Computed values

## InSeS (space group C2/m)
rVV10 results
E_f: -0.49 eV per atom

## NbWB2 (space group Amm2)
HSE06 results
remark: doubtful: it includes the strain energy of another functional's geometry
E_f: -0.68 eV per atom

## Cd2Zn3Se3Te2 (space group R3m)
SevenNet-0 (machine-learned potential) results
E_f: -0.57 eV per atom

## FrRb2VTe4 (space group I-42m)
LAK results
remark: doubtful: it includes the strain energy of another functional's geometry
E_f: -0.83 eV per atom

## Co10CuNi (space group Cm)
MS-B86bl results
remark: doubtful: it includes the strain energy of another functional's geometry
E_f: 0.03 eV per atom

## Mg2GdAg (space group I4/mmm)
r2SCAN results
E_f: -0.06 eV per atom

## WPt3 (space group P4/mmm)
PBEsol results
E_f: -0.25 eV per atom

## Ni6SiSb (space group P4/mmm)
WC results
remark: doubtful: it includes the strain energy of another functional's geometry
E_f: -0.30 eV per atom

## Pt3Ni4Sn (space group C2/m)
HSE06 results
remark: doubtful: it includes the strain energy of another functional's geometry
E_f: -0.14 eV per atom

## MoPt3Si5 (space group P3m1)
HSE06 results
remark: doubtful: it includes the strain energy of another functional's geometry
E_f: -0.37 eV per atom

## Ca3In2O6 (space group I4/mmm)
HSE06 results
E_f: -2.21 eV per atom

## HfZrAg (space group I4mm)
RPA@r2SCAN results
E_f: -0.10 eV per atom